* Nb2Mo3N5 (P-6m2): HSEsol density of states within about 0.4 eV of the Fermi energy 0.352 states/eV per atom
* orthorhombic Ti3Nb3C2 (No. 25): HSE density of states within about 0.4 eV of the Fermi energy 0.463 states/eV per atom
* cubic Y2CoZn (No. 225), Cu_Co center, substitution level 1/8: AM05 density of states within about 0.4 eV of the Fermi energy 0.752 states/eV per atom
* CrZrCN (R3m): r²SCAN (remark: not the ground state) density of states within about 0.4 eV of the Fermi energy 0.281 states/eV per atom, spin polarisation near the Fermi level 60.06 %, maximum spin magnetic moment on a single atom 2.518 μ_B